Simulation summary

Calculations on tetragonal HgCdPb2Se4 (space group I-42m) with DFT-r2SCAN yield a calculated Eg (direct) of 0.907 eV.